Calculated properties

tetragonal TaO<sub>2</sub>(110) on orthorhombic ZrSi<sub>2</sub>(001) by r2SCAN+rVV10 -> work of separation (WoS) 1.43 J/m², shortest interatomic distance across the interface 1.73 Å, work function of TaO<sub>2</sub> minus that of ZrSi<sub>2</sub> -0.74 eV
Pnnm NiSb2(010) on I41/a SrMoO4(001) by r2SCAN+rVV10 (remark: this method failed a lab check: work of separation) -> work of separation (WoS) 0.29 J/m²